Computed values

| formula | symmetry | system | method | remark | result |
|---|---|---|---|---|---|
| Ca2PdRh | Fm-3m | - | revTPSS | - | formation energy -0.3 eV per atom |
| RbTlSiSe3 | P1 | - | r²SCAN | - | direction-averaged optical dielectric constant 5.046; orientationally averaged refractive index in the long-wavelength limit 2.246 |
| Ta2VNi | P4/mmm | - | r2SCAN+rVV10 | - | DOS within ~0.2 eV of EF 1.006 states/eV per atom; avg. Fermi velocity vF 3.332 10⁵ m/s |
| Pb7Si3C4 | R3m | - | GGA-PBEsol | - | ρ_calc 8.695 g/cc; mean nearest-neighbour (NN) spacing 2.338 Å; lattice parameter a 3.394 Å; lattice parameter c 90.88 Å; average Pb-site bond length (first coordination sphere) 2.758 Å |
| SrIrGe2 | R-3m | (0001) in-plane biaxial strain of +2.25%, no out-of-plane cell relaxation | GGA-PBEsol | - | softest optical mode frequency at q = 0 (negative if unstable) 68.84 cm^-1 |
| Sr2Ni2In5Sn | C2 | - | HSE | - | cell volume per atom 24 Å³/atom |
| MgTaZn2 | Fm-3m | - | GGA-PBEsol | - | B0 110 GPa |
| MgPb2Sn2Se5 | Imm2 | - | GGA-PBEsol | - | formation energy -0.6 eV per atom |
| La2Pd3NiAl2 | P3m1 | - | HSE | - | computed energy band gap 0.0 eV |
| VCr7 | I4/mmm | - | PBEsol+SOC | - | DOS within ~0.2 eV of EF 0.617 states/eV per atom |
| GaCl2I | P-1 | at 2 GPa | LDA | - | softest optical mode frequency at q = 0 (negative if unstable) 42.18 cm^-1 |
| Rb4GaBr5 | I4 | - | PET-OMat-S (machine-learned potential) | - | softest optical mode frequency at q = 0 (negative if unstable) 25.52 cm^-1 |
| SiGe | Fmmm | - | Tersoff (force field) | doubtful: it relaxed to a cell whose proportions differ from the given one's by over 8% | cell volume per atom 23 Å³/atom |
| AcAgOSe | P4/nmm | - | r2SCAN+D3(BJ) | - | low-frequency dielectric constant 18 |
| In2N | R-3m | - | SCAN+rVV10 | - | cell volume per atom 17 Å³/atom |
| Sn7Ge6Pb2Si | Pm | - | optB88-vdW | - | DOS within ~0.4 eV of EF 0.126 states/eV per atom |